At the transition-state theory on HSE06-D3(BJ)//r2SCAN+rVV10 level, the reaction O-MoCl4* + HCOOH → O-MoCl3(O2CH)* + HCl (co-reactant's ligand exchange; following O-H* + MoCl5 → O-MoCl4* + HCl; the grafted Mo is bonded to one O of the surface) on hydroxylated (101) surface of α-cristobalite SiO2, 4.9 OH nm⁻², all single silanols (lateral cell area of 1.63 nm²) (remark: r2SCAN+rVV10 missed its lab check on barriers; a lower path may exist) shows a log10[k(300 °C)/s⁻¹], starting from the adsorbed state of 6.1 and a log10[k(400 °C)/s⁻¹], starting from the adsorbed state of 7.2.
At the HSE06 on r2SCAN geometries level, a Ga atom (bonded to 4 O; 3.01 Å from the defect) at an O vacancy (charge 0; the missing O was bonded to 2 In and 2 Zn; nearest metals In at 1.7 Å, Zn at 1.8 Å, In at 2.4 Å, Ga at 3.0 Å and Zn at 3.5 Å) in amorphous InGaZnO4 (remark: such values missed their lab check; a learned potential made the glass; includes a lasting rearrangement of the glass; the sign means little, as η is near 1) shows a C_Q(⁷¹Ga) of 7.7 MHz.
According to transition-state theory on optB88-vdW//r2SCAN+rVV10, the reaction O-H* + MoO2Br2 → O-MoO2Br* + HBr on amorphous HfO2 with 6.7 OH per nm² (1.19 nm² cell, gas at 10 Pa) (remark: r2SCAN+rVV10 missed its lab check on sticking probabilities; one patch of a glass that a learned potential made; with estimated vibrations) has a log10 of the site-normalized net reaction rate in s⁻¹ at 150 °C, with competing channels neglected of 3.0, a log10 of the site-normalized net reaction rate in s⁻¹ at 250 °C, with competing channels neglected of 4.1, a log10 of the site-normalized net reaction rate in s⁻¹ at 350 °C, with competing channels neglected of 4.1 and a log10 of the site-normalized net reaction rate in s⁻¹ at 450 °C, with competing channels neglected of 3.9.
At the r2SCAN+rVV10 level, a gain peak (mostly the Si-H stretch of SiH bonded to B and two Si) in the infrared difference spectrum (after less before, reacting groups only, field normal to the surface, 20 cm-1 line width) of the step BH3(g) + H* → BH2* + H2(g) (at a surface Si atom) on hydrogen-terminated Si(001) 2×1 surface (A_cell = 2.4 nm²) (remark: not checked against measurements; this method's intensities are noisy on Si and Ge, and weak ones by twofold or more; the product may have lower forms) shows an IR intensity gained per cell (single-line equivalent at equal height) of 9.0 km/mol.
At the r2SCAN on r2SCAN+rVV10 geometries level, a Cl atom (bonded to H, and to W of the surface) of intact adsorbed HCl on bare W(110) (coverage 0.88 per nm²) (remark: at best metastable, as a reacted form is lower) shows a Q_Bader of Cl (ground state) of -0.36 e, a final-state partial charge on Cl from Bader analysis, including the charge of the core hole of 0.04 e and an increase in the adsorbate's Bader electron population with the core hole (an overestimate of the charge transfer) of 0.63.
At the optB88-vdW//r2SCAN+rVV10 level, the reaction [C5HF6O2]* + MoCl5 → Cl* + [C5HF6O2]MoCl4* at a full inhibitor layer of hexafluoroacetylacetone (enol) (bound by Hhfac → C5HO2F6* + ½ H2; 2.8 per nm²) on clean TiN(100) (slab cell with a surface area of 1.78 nm²) (remark: not checked against measurements; from a constrained structure, not a true saddle) shows a TS energy relative to separated reactants of 2.74 eV.
At the r2SCAN level, a Si-on-N antisite paired with B substituting for Si in beta-silicon nitride (most stable configuration of each charge state) (remark: not checked against measurements) shows an ε(+2/+1) − E_v of 0.84 eV, a shift per unit pressure of the (+2/+1) defect level measured from the valence band edge, E_T − E_V of 10 meV/GPa and a pressure coefficient of the depth of the (+2/+1) charge transition level below the conduction band edge of 4 meV/GPa.
At the RPBE level, the Ir monomer at an A step (square microfacet) on Ru(0001) shows a step-foot site energy referenced to the terrace of -1.076 eV.
At the PBEsol ΔSCF on r2SCAN+rVV10 geometries level, a surface Mo atom (bonded to O and 10 Mo, and to N of the adsorbate; 0.9 Å below the adsorbate-free surface's top heavy atom; one of 2 alike) beside intact adsorbed Hf(NMe2)4 on Mo(110) slab with a p(2×1) array of O adatoms in threefold-coordinated hollows (½ monolayer) (adsorption density 0.89 nm⁻²) (remark: its lab check passed, but had no case like this; partly dissociated, with a bond stretched by over 18%; at best metastable, as a reacted form is lower) shows a Mo 3d5/2 core-electron binding energy (CEBE) from E_F on a scale anchored to one measured line of 228.06 eV and an E_B(Mo 3d5/2) − E_B(substrate Mo 3d5/2) of 0.16 eV.